First-principles data

MgCd3Se4 (Pmm2) was studied in PBEsol, where its wavenumber of the lowest-lying optical phonon at the Brillouin zone centre (negative if imaginary) equals 38.06 cm^-1.
Within LDA, Ga2In2As2PSb (P2) is found to have a wavenumber of the lowest-lying optical phonon at the Brillouin zone centre (negative if imaginary) of 50.98 cm^-1.
HfPt2Se4Te2 (P-3m1) was studied in r2SCAN+rVV10, where its wavenumber of the lowest-lying optical phonon at the Brillouin zone centre (negative if imaginary) equals 19.76 cm^-1.
Si2Ge3C (Imm2) (-0.5% biaxial strain in the (001) plane) was studied in PBEsol, where its wavenumber of the lowest-lying optical phonon at the Brillouin zone centre (negative if imaginary) equals 87.51 cm^-1.
indium(I) selenide (P-3m1) was studied in vdW-DF-cx, where its wavenumber of the lowest-lying optical phonon at the Brillouin zone centre (negative if imaginary) equals 84.35 cm^-1.
Ag4Au2TaNbS8 (P-4m2) was studied in HSE06, where its wavenumber of the lowest-lying optical phonon at the Brillouin zone centre (negative if imaginary) equals 22.99 cm^-1.
Within r2SCAN, Na2MoOF5 (I4mm) is found to have a wavenumber of the lowest-lying optical phonon at the Brillouin zone centre (negative if imaginary) of -106.2 cm^-1.
Within HSE06, AgPbAlTe3 (Cm) is found to have a wavenumber of the lowest-lying optical phonon at the Brillouin zone centre (negative if imaginary) of 29.05 cm^-1.